{"formula": "gaseous RhI2", "case": "name: rhodium diiodide", "xc": "B2GP-PLYP-D3(BJ)//ωB97X-D3(BJ)", "remark": "a ground state's spin is unsure", "ΔEel(quartet → doublet) [eV]": -0.07}
{"formula": "amorphous hydrogenated silicon carbide (a-SiC:H) containing 42 at.% hydrogen (Si₄₀C₄₄H₆₀ model)", "case": "one triplet O2 molecule, at one cell's lowest site, centred 2.24 Å from the nearest atom of the undisturbed glass, closest contact O to H 2.32 Å, at rest", "xc": "r2SCAN+rVV10", "remark": "the glass is a bond-switching model; the search can miss sites where the gas takes an electron or reacts", "total Bader charge of the molecule [e]": -0.10, "spin moment on the molecule normalized to the free-molecule value": 0.96, "length of the intramolecular bond (r_intra) [Å]": 1.231, "displacement of the most displaced atom of the amorphous host [Å]": 0.13, "glass-network distortion energy ΔE_dist [eV]": 0.03}
{"formula": "wurtzite GaN", "sg": "P63mc", "case": "interstitial W, net spin 0 μB at charge +4 and 1 μB at charge +3, in a metastable form at charge +4", "xc": "DD-r2SCAN + one-dimensional multiphonon theory with HSE06 coupling", "remark": "the repulsion is overstated; depends on where the coupling is taken; such values missed their lab check badly, and real capture can be far faster", "σp (direct multiphonon, 300 K, q = +3) [cm²]": 1.6e-22}
{"formula": "one additional Ga atom in an H-free amorphous SiOC network with 9% C", "case": "charge 0, mean over cells' lowest sites", "xc": "r2SCAN", "remark": "this method missed its lab check; the glass is a bond-switching model", "distance from Ga to its nearest neighbor [Å]": 1.81}
{"formula": "amorphous In2O3", "case": "In atom (bonded to 5 O; 3.29 Å from the defect) at interstitial H (charge -1; as a hydroxyl; nearest metals In at 2.6 Å, In at 2.7 Å, In at 2.7 Å, In at 3.2 Å and In at 3.2 Å)", "xc": "HSE06 on r2SCAN geometries", "remark": "such values missed their lab check, which had only other elements; a learned potential made the glass; it may ionize in a larger cell; metals trap two of the electrons, and in HSE06 such forms are almost never as stable as charge +1; includes a lasting rearrangement of the glass", "¹¹⁵In C_Q [MHz]": 320}
{"formula": "gas-phase ion-pair formation e⁻ + NiMe → Ni⁺ + CH3⁻ + e⁻", "xc": "CCSD(T)//ωB97X-D3(BJ)", "remark": "not checked against measurements", "thermochemical threshold Eth(0 K) [eV]": 10.14}
{"formula": "the gas-phase dissociation InCl2(NEt2) → InCl2 + NEt2", "xc": "r2SCAN-D4//ωB97X-D3(BJ)", "remark": "not checked against measurements", "energy required to break the bond at T = 0 K [eV]": 2.09}
{"formula": "a free-standing (111) film of 5 cation layers cut from monoclinic (P21/c) Hf0.5Zr0.5O2", "case": "Hf and Zr in alternate planes, bare", "xc": "r2SCAN+rVV10", "remark": "not checked against measurements", "effective CN in cation plane 1, numbered from the surface inward and averaged over both faces": 5.55, "effective CN in cation plane 2, numbered from the surface inward and averaged over both faces": 6.7, "effective CN in cation plane 3, numbered from the surface inward and averaged over both faces": 6.7}
{"formula": "C2H5SH* on an otherwise adsorbate-free Co(0001) facet", "case": "coverage 1.19 per nm², reacted: split into C2H5S (on Co) and H (on Co), 1 S-H bond opened", "xc": "vdW-DF2", "remark": "the same calculation in r2SCAN+rVV10 missed its lab check; other products may be lower", "adsorption energy of the reacted state relative to the gas-phase molecule (negative if exothermic) [eV]": -1.37}
{"formula": "CHNH₂(a) → CNH₂(a) + H(a) on the Al-terminated (110) face of Al₃Ti", "xc": "rev-vdW-DF2", "breaking C-H bond distance at the TS [Å]": 1.78, "magnitude of the imaginary vibrational wavenumber at the saddle point, slab kept rigid [cm-1]": 453, "net adsorbate charge at the transition state from Bader analysis [e]": -2.12, "ZPE(TS) − ZPE(reactant state) [eV]": -0.18}
{"formula": "the reaction cyclo[C(CH(CH3)2)CH2CH2CH(CH3)CHCH]* → cyclo[C(CH(CH3)2)CH2CH2C(CH3)CHCH]* + H* on Ru(0001)", "xc": "optB88-vdW//rev-vdW-DF2", "remark": "not checked against measurements", "surface reaction energy ΔE, each adsorbate in its own cell [eV]": -0.04}
{"formula": "corundum (aluminium oxide)", "case": "substitutional In on the Al site, charge -1, spin 1/2, about C3 symmetry, nucleus: O with 4 Al at 1.80 to 2.03 Å, 4.23 Å from the atom with the most spin, mean of 3 alike", "xc": "r2SCAN on HSE06 geometries", "remark": "this charge is never the stable one", "integrated spin magnetization in the atom's Voronoi volume [electrons]": 0.005}
{"formula": "reaction ScCpCl* → ScCl* + (Cp)* on Sc/Si-terminated ScSi(010) (axes c < a < b)", "xc": "RPBE//rev-vdW-DF2", "remark": "this method puts whole depositions too far uphill; the program warned about an electronic state", "surface reaction energy ΔE, each adsorbate in its own cell [eV]": 0.96}
{"formula": "Ti", "sg": "P63/mmc", "case": "Ag migration by the interstitial mechanism", "xc": "PBEsol on r2SCAN geometries", "remark": "the same calculation in r2SCAN missed its lab check", "maximum saddle-point energy along the path, referenced to the guest atom on a substitutional site [eV]": 3.03}
{"formula": "the gas-phase reaction TiEt4 + H2O → TiEt3(OH) + C2H6", "xc": "PBE0-D3(BJ)", "absolute wavenumber of the transition state's imaginary normal mode [cm-1]": 777, "transition-state O-H bond length (bond being broken) [Å]": 1.116, "transition-state Ti-C bond length (bond being broken) [Å]": 2.302, "interatomic distance between carbon and hydrogen in the transition state, for the bond that forms [Å]": 1.526, "interatomic distance between titanium and oxygen in the transition state, for the bond that forms [Å]": 2.098}
{"formula": "thermal ALD of TaSi2 on Si-terminated TaSi2(10-12) from TaF5, then Si2H6", "case": "doses: 10 Pa for 2 s then 100 Pa for 10 s, with 5 s purges", "xc": "a mean-field microkinetic model on optB88-vdW//rev-vdW-DF2 (worse than guessing on published processes)", "remark": "this model missed its lab check; some by-products' volatility is assumed; saturation is unsure, as dense layers rebuild the surface; no growth of TaSi2; that may be false, as this functional puts deposition too far uphill", "net growth per cycle (GPC) of Si at 100 °C [atoms/nm²]": 0.012, "net growth per cycle (GPC) of Ta at 100 °C [atoms/nm²]": 0.0061}
{"formula": "SrCu2As2", "sg": "I4/mmm", "case": "r2SCAN structure", "xc": "r2SCAN+SOC + Boltzmann transport with a constant mean free path", "remark": "the same calculation in r2SCAN missed its lab check", "weak-field ordinary Hall coefficient at 295 K with the magnetic field along the a axis [×10⁻¹⁰ m³/C]": 5.43, "normal Hall coefficient at 295 K in a weak magnetic field parallel to c (negative for n-type conduction) [×10⁻¹⁰ m³/C]": 0.293, "ordinary RH at 295 K (low-field limit, directional average, negative if electron-like) [×10⁻¹⁰ m³/C]": 3.72}
{"formula": "Si substituting for Mo at the coincidence interface of tetragonal MoSi2(110) with Ru(0001)", "case": "one antisite atom per 1.24 nm², matched at 7:19 surface cells, rotated by 4.2°, Ru strained by 1.6% and 1.3%", "xc": "PBEsol", "remark": "not checked against measurements; an idealized interface, with no sites tried inside the Ru; a lower structure may exist; a lower, rearranged form isn't counted", "impurity segregation energy at the most favourable site with respect to a substitutional lattice site in bulk MoSi₂ (negative = exothermic) [eV]": -3.69}
{"formula": "gas-phase dissociation InH2(SiMe3)⁻ → InH(SiMe3) + H⁻", "xc": "ωB97M-V//ωB97X-D3(BJ)", "remark": "not checked against measurements", "dissociation energy at 0 K [eV]": 2.91}
{"formula": "α-quartz SiO2", "sg": "P3221", "case": "interstitial Li, net spin 0 μB at charge +1 and 1 μB at charge 0", "xc": "DD-r2SCAN", "remark": "one charge is never the lowest (negative U)", "(+1/0) CTL above the VBM [eV]": 9.26, "(+1/0) CTL below the CBM [eV]": 1.32}
{"formula": "bare Cu(111) surface", "case": "reaction [C2H3O2]* + Hf(MeCp)2Me(OMe) → Me* + [C2H3O2]Hf(MeCp)2(OMe)* (Hf(MeCp)2Me(OMe) = methoxo(methyl)bis(methylcyclopentadienyl)hafnium) at a full inhibitor layer of acetic acid (bound by AcOH → C2H3O2* + ½ H2; 6.7 per nm²), 1.48 nm² cell", "xc": "rev-vdW-DF2//r2SCAN+rVV10", "remark": "not checked against measurements; a product has no bond to the surface, and might desorb", "adsorbed-product state energy with respect to the isolated reactants [eV]": -0.84}
{"formula": "electron-induced heterolytic cleavage SnO(OH) → Sn(OH)⁺ + O⁻ in the gas phase", "xc": "r2SCAN-D4//ωB97X-D3(BJ)", "remark": "not checked against measurements", "thermochemical threshold Eth(0 K) [eV]": 9.02}
{"formula": "the first transition state in the aqueous cleavage of the Si-O bond of Si(OH)2F-OSi(OH)3 (a cluster model of SiO2) by water (helped by ethylenediamine)", "case": "3 further explicit waters, etchant at 1 mol/L, associative path; at this point: Si-O forms and H transfer", "xc": "B3LYP-D4/C-PCM", "Si–O(leaving group) distance [Å]": 1.659, "absolute value of the imaginary frequency [cm-1]": 618, "forming Si–O bond distance [Å]": 1.945, "bond angle between the attacking and departing groups [°]": 88}
{"formula": "RhSi (rhodium monosilicide)", "sg": "Pnma", "xc": "RPBE", "remark": "not checked against measurements", "Schottky disorder energy per formula unit, well-separated vacancies [eV]": 3.92, "exchange antisite (AB + BA) formation energy, defects far apart [eV]": 5.69, "Rh Frenkel defect formation energy per pair, non-interacting limit [eV]": 4.97, "Si Frenkel defect formation energy per pair, non-interacting limit [eV]": 4.74}